Computed values

formula  symmetry  case  expt.  theory  remark  result
monoclinic Hf3S8Ti  No. 10  neutral sulfur monovacancy (V_S) (site 1 of 3), 24-atom supercell, referenced to the pure elements  -  rev-vdW-DF2  doubtful  formation enthalpy 3.2 eV
orthorhombic AlHSe2  No. 62  neutral selenium monovacancy (V_Se) (3-fold site), 32-atom supercell, referenced to the pure elements  -  DFT-PBEsol  -  formation enthalpy 1.2 eV
antifluorite K2S  -  (111)-oriented surface, 12.5 Å thick film  -  DFT (LDA)  -  electron affinity 1.3 eV
In2Ga2PAs3  C2  -  -  PET-MAD-S 1.6+D3(BJ) (machine-learned potential)  -  average volume per atom 24 Å3/atom
orthorhombic AuCs3Cu2N6Zr3  No. 21  -  -  DFT-PBE  -  calculated band gap 0.2 eV
ferroelectric LiNbO3  -  -  smallest direct gap 3.8 eV (single crystal, optical absorption)  HSE06@PBE  -  calculated smallest valence-to-conduction band gap at the same k-point 5.507 eV
HfTiSi4  Amm2  (010) surface, 7.2 Å film  -  AM05  -  calculated band gap 0.0 eV
orthorhombic Li2RuSb2  No. 63  -  -  PET-OMAD-S (machine-learned potential)  -  GH 11.94 GPa; aggregate Young's modulus Y (VRH) 32.86 GPa
trigonal Mo4Se7Te  No. 156  -  -  PBE+D3(BJ)  -  cell length a 3.304 angstrom; c-axis length 25.71 angstrom
tetragonal CdO2Zn  No. 123  (110)-oriented surface, 4.5 Å thick film  -  DFT-PBEsol  -  electronic density of states near the Fermi level (within about 0.2 eV) 0.065 states/eV per atom
tetragonal O4SiTi  No. 109  (110)-oriented surface, 6.6 Å thick film  -  DFT-PBE  -  average nearest-neighbor distance 1.770 angstrom; film thickness (nucleus to nucleus) 6.225 angstrom; shortest interatomic distance 1.713 angstrom
rhombohedral AlO4ScZn  No. 160  -  -  PBE0  -  calculated largest spacing between adjacent energy levels near the Fermi level 5.834 eV; calculated electronic gap between occupied and empty levels 5.834 eV